{"compound": "NiSnF4", "space_group": "P-1", "method": "r2SCAN+U", "hole mass mh at 6° off the b-axis [mₑ]": 0.85, "mh at 8° to [100] [mₑ]": 2.0, "mh* (8° from c*) [mₑ]": 8.7}
{"compound": "Li2CdUSe4", "space_group": "P2/m", "method": "DFT (r2SCAN)", "mh* along b [mₑ]": 0.55, "hole effective mass mh* at 8° to the [101] axis [mₑ]": 9.9, "hole effective mass mh* at 8° to the [10−1] axis [mₑ]": 46}
{"compound": "C10H12FeN6O2PdS4", "space_group": "P-1", "method": "r2SCAN+rVV10", "hole effective mass mh* at 3° to the [1−10] axis [mₑ]": 0.54, "mh* (4° from c*) [mₑ]": 0.88}
{"compound": "C12H21CuN2Si", "space_group": "P-1", "method": "r2SCAN+rVV10", "mh at 20° to [100] [mₑ]": 18, "hole effective mass mh* at 12° to the [101] axis [mₑ]": 34}
{"compound": "RbK2InBr4", "space_group": "P2/m", "method": "r2SCAN+rVV10", "mh* (4° from c*) [mₑ]": 2.5, "mh* along b [mₑ]": 6.6, "mh at 4° to [100] [mₑ]": 7.0}
{"compound": "(CO2)(Cl2)", "space_group": "C2/m", "method": "r2SCAN+rVV10", "mh at 8° to [100] [mₑ]": 2.0, "mh* (8° from c*) [mₑ]": 5.5}
{"compound": "CoP4O12", "space_group": "P-1", "method": "r2SCAN+U", "hole effective mass mh* at 26° to the [111] axis [mₑ]": 1.9, "hole effective mass mh* at 15° to the [10−1] axis [mₑ]": 6.5, "hole effective mass mh* at 17° to the [1−10] axis [mₑ]": 16}
{"compound": "Rb3Fe(PO4)2", "space_group": "C2/m", "method": "r2SCAN+U", "mh* (19° from c*) [mₑ]": 4.1, "mh* along b [mₑ]": 5.2, "mh at 19° to [100] [mₑ]": 10}
{"compound": "K2NaRuF6", "space_group": "P21/c", "method": "DFT (r2SCAN)", "mh* (3° from c*) [mₑ]": 13, "hole mass mh (⊥ to that direction) [mₑ]": 28}
{"compound": "RbIn3Cr2O8(OH)6", "space_group": "R-3m", "method": "DFT (r2SCAN)", "effective hole mass parallel to the ab plane [mₑ]": 0.83, "hole effective mass along the c axis [mₑ]": 26}
{"compound": "Sr6Bi3As", "space_group": "P21/c", "method": "r2SCAN+rVV10", "hole eff. mass (7° from c) [mₑ]": 0.82, "mh* along b [mₑ]": 2.4, "mh at 7° to the (100) plane normal [mₑ]": 4.0}
{"compound": "Sr3CoTaO7", "space_group": "Fmm2", "method": "r2SCAN+U", "a-axis hole effective mass [mₑ]": 0.43, "mh* along b [mₑ]": 0.60}